[r2SCAN+rVV10//rev-vdW-DF2] the reaction CH2NC(CH3)NC* + O* → CHNC(CH3)NC* + OH* on Ru(10-15) (remark: not checked against measurements): surface reaction energy ΔE, each adsorbate in its own cell = 0.14 eV
[rev-vdW-DF2//r2SCAN+rVV10] a-SiO2 with a surface OH coverage of 4.1 per nm², reaction O-H* + RuCpEt(CO)2 → O-RuEt(CO)2* + CpH (RuCpEt(CO)2 = dicarbonyl(cyclopentadienyl)(ethyl)ruthenium) at a full inhibitor layer of (dimethylamino)trimethylsilane (bound by SiMe3(NMe2) + H* → SiC3H9* + C2H7N; 2.8 per nm²), 1.45 nm² supercell (remark: not checked against measurements; one patch of a glass that a learned potential made; the separated products may be too high; the slab has a lower form): overall reaction energy, separated reactants to separated products = 2.73 eV
[RPBE//rev-vdW-DF2] reaction MoH(EtCp)* → MoH* + (EtCp)* on Mo(110) (remark: this method puts whole depositions too far uphill): surface reaction energy ΔE, each adsorbate in its own cell = -0.11 eV